MoReS2Te2 in Imm2 by PBEsol → density of states within about 0.4 eV of the Fermi level 0.421 states/eV per atom